We ran TM on a substitutional gallium impurity at the platinum site (site 3 of 4) in monoclinic TiPt4Pd3Si8 [No. 6] (substitution level 1/8) and found that its D(E) averaged from about 0.4 eV below to about 0.4 eV above EF is 0.372 states/eV per atom.

We ran N12 on tetragonal MgCu5O8 [No. 119] (remark: not the ground state) and found that its D(E) averaged from about 0.4 eV below to about 0.4 eV above EF is 1.071 states/eV per atom and its maximum spin magnetic moment on a single atom is 0.000 μ_B.

When trigonal TiRhP [No. 157] is calculated with optB88-vdW, the D(E) averaged from about 0.4 eV below to about 0.4 eV above EF is 0.695 states/eV per atom.

When rhombohedral Mn2Co4AlGe [No. 166] is calculated with PBEsol, the D(E) averaged from about 0.4 eV below to about 0.4 eV above EF is 0.481 states/eV per atom, the spin polarization around the Fermi energy is 73.30 % and the maximum spin magnetic moment on a single atom is 2.779 μ_B.

We ran HISS on monoclinic La2AgAuSi2 [No. 12] and found that its D(E) averaged from about 0.4 eV below to about 0.4 eV above EF is 0.346 states/eV per atom.

When a neutral palladium vacancy defect (next to 5 In and 7 Pd) in monoclinic Pd2In [No. 12] (36-atom supercell) is calculated with r2SCAN, the D(E) averaged from about 0.4 eV below to about 0.4 eV above EF is 0.318 states/eV per atom.

When S substituting for N (next to 3 Hf and 3 Zr) in Hf3ZrC3N [Cm] (1 in 6) is calculated with HSE06, the D(E) averaged from about 0.4 eV below to about 0.4 eV above EF is 0.140 states/eV per atom.

We ran r2SCAN on P substituting for B in AlB2-type CrB2 [P6/mmm] (6.25% P) and found that its D(E) averaged from about 0.4 eV below to about 0.4 eV above EF is 0.332 states/eV per atom, its spin polarization around the Fermi energy is 52.10 %, its net spin magnetic moment per cell is 17.81 μ_B and its maximum spin magnetic moment on a single atom is 2.249 μ_B.